At the DFT-LDA level, Te2SiO6 (P21/c) shows a ρ_calc of 5.383 g/cm³, an average nearest-neighbour interatomic distance of 1.804 Å, an a-axis length of 5.036 Å, a b lattice parameter of 6.630 Å, a cell length c of 8.506 Å and a ∠(a, c) of the conventional cell of 124.5 degrees.